DFT results

| formula | space group | functional | remark | result |
|---|---|---|---|---|
| monoclinic Hf2ZrSe4S2 | Cm, #8 | DFT (PBEsol) | doubtful | total (electronic + ionic) dielectric constant 42 |
| orthorhombic ZrIrCu | Cmcm, #63 | optB88-vdW | - | volume per atom 17 A^3/atom |
| hexagonal IrAgZn4Si2 | P-6m2, #187 | DFT (PBEsol) | - | bulk modulus 128 GPa |
| C15 LaCo2 | Fd-3m | DFT (PBEsol) | without LO-TO splitting | highest-frequency Γ mode without LO–TO splitting 222 cm⁻¹ |